According to r²SCAN, the (0001) surface of TaW2Mo2 (R-3m) (13.7 Å film) has a mean distance to the closest neighbouring atom of 2.646 Å, a distance between the top and bottom atomic planes of the slab of 12.31 Å and a shortest interatomic distance d$_{min}$ of 2.498 Å.